Calculated properties

TiAgCuAl9 in P4mm, Ga_Al defect (next to 8 Al, 2 Cu and 2 Ti), 1/36 substitution by PBEsol → substitutional energy 0.03 eV
ordered Cd0.4Hg0.4Zn0.2S in F222, Li_Hg defect, 1/6 substitution by HSE06 → substitutional energy -0.40 eV
CaZr2Pd9 in P4/mmm, Mo substituting for Zr, 1 in 4 by PET-OMAD-S (machine-learned potential) → substitutional energy 3.48 eV
Al2B4PAs5 in Cm, Si_As defect (site 3 of 5), 1/15 substitution by rSCAN (remark: doubtful: it includes the strain energy of another functional's geometry) → substitutional energy 0.56 eV